According to DD-r2SCAN, substitutional Co on the Al site in sapphire (aluminum(III) oxide) (charge-state-specific ground-state geometry) (remark: the supercell may bias an open shell's anisotropy; not checked against measurements) has a sensitivity of the defect formation energy to biaxial tensile strain in the (001) plane, charge state -1, electron chemical potential at the VBM of -259 meV/% and a dE_f/dε (uniaxial stress ∥ [100], tensile ε > 0, q = -1, EF = E_VBM) of -91 meV/%. According to ωB97M-V/C-PCM//B3LYP-D4, the wet-etch step in which H3PO4 in water breaks the Ge-O bond of Ge(OH)2F-OSiH3 (cluster model of the oxide formed on SiGe) (3 added explicit waters, c(etchant) = 1 mol/L, associative path instead of the lowest path located) (remark: this method missed its lab check) has a ΔG‡(25 °C, largest rise from reactants or any earlier minimum) of 55.4 kJ mol⁻¹. At the r2SCAN with semicore states level, an O atom (bonded to 2 In, 1 Ga and 1 Zn at 1.87 to 2.51 Å) in amorphous oxide with a metal composition of In:Ga:Zn = 5:1:3 (quenched structure 3, no defects) (remark: such values missed their lab check; a learned potential made the glass) shows a ¹⁷O QCC (C_Q) of -2.77 MHz. According to r2SCAN+rVV10, the band of the rock of CH3 bonded to Si (mixed with the antisymmetric Si-C stretch of CH3 bonded to Si; the 3rd highest in wavenumber of 3 such; one mode per cell) at the reacting site after the step O-H* + SiMe3(NMe2) → O-SiMe2(NMe2)* + CH4 on amorphous SiO2 surface carrying 4.1 × 10¹⁴ OH/cm² (in-plane cell area of 1.5 nm²) (remark: one small patch, and a learned potential made the glass; noisy force constants; the product may have lower forms) has a proportion of the band due to the named motion of 59 %. According to rev-vdW-DF2 on r2SCAN+rVV10 geometries, the reaction Si-O + HF → Si-F + H-O of one molecule with one Si-O bond in amorphous Zn2SiO4 (at one 1.61 Å bond picked as typical, with the attacked Si bonded to 4 O, and the leaving O to 1 Si and 2 Zn at angles of 130° and 139° to the bond) (remark: the same calculation in r2SCAN+rVV10 missed its lab check on reaction energies; a learned potential made the glass; other bonds change too; the search is unsure in glasses with a metal; the molecule splits at another bond first; the attacked bond doesn't fully break) has a net reaction energy E_rxn (reference: molecule in vacuum and empty glass matrix, negative values favorable) of 0.01 eV. According to HSE06 at r2SCAN's lattice, the N–H complex (N_{O}–H_{i}) in monoclinic indium gallium zinc oxide (space group P2/m, monoclinic) (Ga and Zn ordered in rows, charge 0, Cs symmetry, local vibrational mode: the 3rd highest of 3, a bend or wag of H across its bond to N) has an ω_harm of 924 cm^-1. According to ωB97X-D3(BJ), the transition state of the gas-phase ligand exchange MoCl4 + SiH2I2 → MoCl3I + SiH2ClI (triplet path) has a breaking Mo–Cl bond length of 2.52 Å, a Mayer bond order for the Mo-Cl bond being cleaved of 0.54, a breaking Si–I bond length of 2.69 Å, a Mayer bond order for the Si-I bond being cleaved of 0.65, an incipient Mo–I bond distance of 2.62 Å and a Mo–I Mayer bond order (forming bond) of 0.91. According to DFT (r2SCAN), Al substituting for Si at the Σ5 (310)[001] symmetric tilt grain boundary in fluorite CoSi2 (1.12 solute atoms per nm²) (remark: not checked against measurements; a lower structure may exist) has an energy of segregation from the same kind of site in bulk CoSi2 to the most stable site (negative if bound) of -0.63 eV. At the hybrid DFT (HSE06) level, a Ge vacancy near the interface of pseudomorphic Si0.5Ge0.5 on Si(001) (2.1 Å into the Si0.5Ge0.5 from interface 1, at a site bonded to 2 Ge + 2 Si) (remark: one site in one model; this method missed its lab check; includes rebonding) shows an ε_vert(-1→-2) − E_VBM(Si0.5Ge0.5) of 0.72 eV, a reorganisation energy released in charge state -2 after vertical charge transition from -1 of 0.27 eV, an ε_vert(-2→-1) − E_VBM(Si0.5Ge0.5) of 0.23 eV, a reorganisation energy released in charge state -1 after vertical charge transition from -2 of 0.22 eV and a ΔQ = (Σ mi ΔR_i²)^½ between charge states -1 and -2 of 8.2 amu^½ Å. At the hybrid DFT (HSE06) level, the F-adatom defect on free-standing monolayer SnS in the puckered phase shows a ground-state charge for electron chemical potential at midgap of -1 e, a highest accessible stable charge state q of 1 e and a stable charge state, min. of -1 e. According to r2SCAN+rVV10, aniline adsorbed on bare Cu2O(111) (associative (non-dissociative) adsorption at 0.81 nm⁻²) has a surface distortion energy of 0.40 eV, an adsorbate distortion energy of 0.07 eV, an interaction energy of adsorbate and substrate frozen in their adsorbed geometries of -2.28 eV and a nonlocal dispersion contribution to the adsorption energy of -0.47 eV. According to detailed balance with unit sticking on r2SCAN+rVV10//rev-vdW-DF2, NH3_ads on ruthenium (0001) (remark: the same calculation in rev-vdW-DF2 missed its lab check on binding energies) has a log10(kd/s⁻¹) for desorption at 200 °C of 2.4, a log10(kd/s⁻¹) for desorption at 300 °C of 4.6 and a log10(kd/s⁻¹) for desorption at 400 °C of 6.1. According to DFT (r2SCAN), the F–Ga complex (F_{O}–Ga_{Sn}) in rutile tin(IV) oxide (space group P4_2/mnm, tetragonal) (q = 0) has an O Bader charge averaged over 2 atoms located 3.2 Å from the center of the defect of -1.29 e, an O Bader charge averaged over 2 atoms located 3.9 Å from the center of the defect of -1.29 e and a Sn Bader charge (one atom, 4.0 Å from the defect center) of 2.58 e. According to r2SCAN+rVV10, a Hf atom (bonded to 4 N, and to 2 Si of the surface) of intact adsorbed Hf(NMe2)4 on clean (001) face of TiSi2 in the C54 structure (surface coverage 0.64 nm⁻²) (remark: the thin slab distorts; the surface is metastable, as it has a lower form) has a min. Hf-N bond distance of 2.06 Å, a largest bonded Hf–N distance of 2.35 Å, a shortest Hf–Si bond length to the surface of 2.85 Å, a d_max(Hf–Si_surf) of 2.86 Å and a Δz above the uppermost heavy atom of the adsorbate-free surface of 2.5 Å. According to r2SCAN+rVV10 on rescaled r2SCAN geometries, O trapped at a vacancy in W (space group Im-3m) (vacancies in equilibrium, under 1 bar each of H2O and H2, if no compound forms) (remark: not checked against measurements) has a log₁₀ ceq (dissolved O atoms per host atom, T = 100 °C) of -47.2, a log₁₀ ceq (dissolved O atoms per host atom, T = 400 °C) of -26.7 and a log₁₀ ceq (dissolved O atoms per host atom, T = 800 °C) of -17.0. According to rev-vdW-DF2 with spin-orbit coupling, a 5-layer stack of MoS2 in AbA BaB AcA CaC AcA stacking (bottom-up stacking notation, uppercase anions) (remark: not checked against measurements) has a calculated bandgap of 0.92 eV. At the r2SCAN-D4//rev-vdW-DF2 level, the sublimation 1/2 Cu2(C10H21N2)2(s) → CuC10H21N2(g) (C10H21N2 has SMILES CCC(C)N=C(C)[N-]C(C)CC) (type: molecular crystal, space group: C2/c, Z (primitive): 2, model: ordered (actual crystal disordered)) (remark: the same calculation in rev-vdW-DF2 missed its lab check on differences between like compounds; the crystal's structure is less sure, from a coarse mesh) shows a static sublimation energy without vibrational contributions of 301.0 kJ mol⁻¹ and a ΔH_subl at T = 298 K of 295.4 kJ mol⁻¹. According to PBE0-D4//rev-vdW-DF2, the sublimation Ga2(C7H17N2)2H4(s) → Ga2(C7H17N2)2H4(g) (C7H17N2 has SMILES CN(C)CC(C)(C)C[NH-]) (crystal of discrete molecules packed in P21/c, 2 f.u. in the primitive cell) (remark: the same calculation in rev-vdW-DF2 missed its lab check on differences between like compounds) has a static sublimation energy without vibrational contributions of 124.7 kJ mol⁻¹, a latent heat of sublimation at 298 K, estimated by subtracting 2RT from the static energy of 119.8 kJ mol⁻¹ and a ΔE_disp (D4 part of the static sublimation energy) of 137.2 kJ mol⁻¹. According to RPBE//rev-vdW-DF2, AlH2(N(CH3)3)/Ir(111) (remark: the same calculation in rev-vdW-DF2 missed its lab check) has a formation energy ΔEf with respect to solid aluminum and gaseous CH4, NH3 and H2 of 0.32 eV. At the HSE06 on r2SCAN geometries level, a Zn atom (neighbours O at 1.93, 1.97, 2.05 and 2.05 Å; nearest metal Ga at 3.16 Å; 2.48 Å from the defect) at interstitial H (charge +1; as a hydroxyl; nearest metals Zn at 2.4 Å, Zn at 2.5 Å, Zn at 2.6 Å, In at 2.8 Å and In at 3.6 Å) in amorphous oxide with a metal composition of In:Ga:Zn = 4:2:3 (remark: such values missed their lab check; a learned potential made the glass; includes a lasting rearrangement of the glass) shows a ⁶⁷Zn quadrupolar coupling constant C_Q of -11.0 MHz and an asymmetry parameter of the nuclear quadrupole interaction of 0.77. According to ωB97X-D3(BJ), the gas-phase reaction HfI4 + HOSiH2OSiH2OH → Hf(OSiH2OSiH2OH)I3 + HI (path: proton relay through the neighboring OH; second reactant: a molecular model of a pair of neighbouring silanols; surface modeled: silica) has a ΔSTS (298 K, 1 bar, singlet, step 1 of 2, vs. separated reactants) of -198.9 J/(mol K) and a ΔE_ZPE (separated reactants → transition state of singlet step 1 of 2) of 1.3 kJ mol⁻¹. At the ωB97M-V/SMD//B3LYP-D4 level, TS3 (Si–N bond cleavage by HF, Si nitride model cluster Si(NH2)F2-N(SiH3)2, aqueous phase) (3 further explicit waters, etchant at 1 mol/L, associative path; at this point: 3 H transfers) shows a WBI of the Si–N bond to the leaving group of 0.55, an IAO net charge q(Si) of the central atom of 1.88 e and an IAO partial charge of the leaving nitrogen atom of -1.28 e. At the CCSD(T)//ωB97X-D3(BJ) level, the gas-phase dissociative electron attachment e⁻ + CHFBrI → CHFBr⁻ + I (remark: not checked against measurements) shows a thermochemical onset at 0 K of 0.68 eV. According to DFT (r2SCAN), Zr solute at the CSL-matched Cu(111)‖Ru(0001) interface (one solute per 0.72 nm² of interface, lattice-matched at 13:12 surface cells with a 16.1° twist, mismatch strain of -2.7% and -2.7% taken up by Ru) (remark: this method missed its lab check; an idealized interface, with no sites tried inside the Ru; the conductor would break within itself first) has a Rice-Wang ΔW_sep per solute, solute retained on the cleaved Ru surface (< 0 embrittling) of 0.14 eV and a ΔW_sep per unit area, solute staying with the Ru slab on separation of 0.03 J/m².